DFT results

Si₃CO₈ (C2); r2SCAN; atomic volume 14.0 Å^3/atom
SnGeSi5C (I-4); LAK; atomic volume 19.2 Å^3/atom
Pt₂Co₅Rh₃Ni₆ (C2); r2SCAN; atomic volume 12.1 Å^3/atom
Nb4Mo (I4/m); PBEsol; atomic volume 17.0 Å^3/atom
ZnIn₂SnSb₄ (I4̄2m); r2SCAN; atomic volume 33.4 Å^3/atom
LaTiSb₂ (P4/nmm); r2SCAN; atomic volume 26.7 Å^3/atom
Pt₄NiAl₅ (Cmmm); HSE06; atomic volume 13.9 Å^3/atom
Hf₂TaW₃Sn₂ (Cm); PBEsol; atomic volume 18.6 Å^3/atom
Y₂VAsO₈ (I4̄m2); LDA; atomic volume 12.7 Å^3/atom
BaSrRh₂Co₂Sn₄ (Imma); r2SCAN; atomic volume 21.7 Å^3/atom
KZnScCl6 (C2); HSE06; atomic volume 28.2 Å^3/atom
Li₃Zn₅Ag₆ (Amm2); r2SCAN; atomic volume 15.2 Å^3/atom
Ta2CoSi2 (Immm); PET-OMat-S (machine-learned potential); atomic volume 14.1 Å^3/atom
Sc₃GeS₂ (Immm); PET-OMat-S (machine-learned potential); atomic volume 18.9 Å^3/atom
Ti₂Nb (I4/mmm); r2SCAN; atomic volume 17.4 Å^3/atom
WMo3ReS10 (Cm); r2SCAN+D3(BJ); atomic volume 17.9 Å^3/atom